Simulation summary

loss of one O atom from adsorbed HCOOH to the Mo(110) surface, leaving CHOH* and O*, at a fluorine precoverage of 7.1 atoms per nm², lateral cell area: 1.12 nm²
functional: harmonic transition-state theory on r2SCAN+rVV10//rev-vdW-DF2
remark: the same calculation in rev-vdW-DF2 missed its lab check on clean surfaces' barriers; the barrier may be too high, as the path starts above the reactants' lowest state; the layer rearranges into a higher form than its reference, and a lower one may exist; any barrier to entering the layer is left out
log10 of the probability of reaction per impinging gas molecule at 300 °C, provided the layer does not block it: 0.0

W (Im-3m, No. 229), substitutional Ru (Ru_W)
functional: LAK + defect scattering theory
Δρ_0/c in the dilute limit: 6.14 μΩ cm per at.%

pristine Cu(100), ordered monolayer of the thiol C2H6S (R-SH → RS* + ½ H2, R = ethyl)
functional: r2SCAN+rVV10 on rev-vdW-DF2 geometries
remark: not checked against measurements; without the metal adatoms that real thiolates bind; a small difference, which magnifies errors
differential reaction energy per molecule from 3.94 to 4.51 molecules/nm² (negative = favorable): -1.3 eV
differential reaction energy per molecule from 4.51 to 5.26 molecules/nm² (negative = favorable): -1.9 eV

reaction 2 TiAl(s) + TiCl4(g) → TiAl2(s) + 2 TiCl2(s)
functional: r2SCAN+rVV10//rev-vdW-DF2
remark: this method missed its lab check, putting depositions too far uphill
electronic energy change of the reaction, ΔE: -1.97 eV
Gibbs free energy of reaction at 200 °C and 1 bar partial pressure of each gas: -0.75 eV
Gibbs free energy of reaction at 300 °C and 1 bar partial pressure of each gas: -0.51 eV
Gibbs free energy of reaction at 400 °C and 1 bar partial pressure of each gas: -0.28 eV

interstitial H in loosely packed, low-density amorphous InGaZnO4 (4.75 g/cm³), charge -1, H coordinated by Ga at 1.61 Å and In at 2.21 Å, nearest-neighbour O of H at 2.68 Å
functional: DFT (r2SCAN)
remark: a learned potential made the glass; this method's wavenumbers just missed their lab check
highest hydrogen mode frequency, harmonic: 1720 cm-1
q_Bader(H): -0.44 e

In-Ga-Zn oxide (amorphous, 4:1:1 metal atomic ratio), In atom (neighbours O at 2.15, 2.16, 2.18, 2.26, 2.28 and 2.31 Å; nearest metal In at 3.14 Å; 2.4 Å from the defect) at an O vacancy holding one H (charge 0; as H on metal; the missing O was bonded to 1 In and 2 Ga; nearest metals In at 1.9 Å, Zn at 2.0 Å, In at 2.4 Å, In at 2.5 Å and Ga at 3.4 Å)
functional: LAK on r2SCAN geometries
remark: not checked against measurements; a learned potential made the glass; the structure isn't a minimum in HSE06; the isotropic part lacks core polarization; this form is never the stable one in HSE06
¹¹⁵In isotropic hyperfine coupling constant: -38.3 MHz
principal ¹¹⁵In hyperfine coupling constant of least magnitude: -36.9 MHz
A_mid(¹¹⁵In) (hyperfine principal value of intermediate magnitude): -38.4 MHz
strongest principal hyperfine coupling to the indium-115 nucleus: -39.8 MHz

reaction Mo(N(CH3)2)4* → Mo(N(CH3)2)3* + N(CH3)2* on Mo/N-terminated β-Mo2N(001)
functional: rev-vdW-DF2
remark: this method puts whole depositions too far uphill
reaction energy with each species adsorbed separately: -1.50 eV

β-Si3N4, Bi-for-Si substitution (Bi_Si), charge -1, atom: N with 2 Si at 1.62 Å, 1.8 Å from the defect
functional: PBEsol ΔSCF on r2SCAN geometries
remark: such values missed their lab check
N 1s binding energy shift with respect to the corresponding site in the pristine bulk: -2.95 eV
N 1s core-level shift with respect to the site-averaged pristine bulk value: -3.23 eV